DFT results

| Formula | Functional | Energy per unit interface area [J/m²] |
|---|---|---|
| Nb/AlGaN2(10-10) interface | r2SCAN meta-GGA | 0.43 |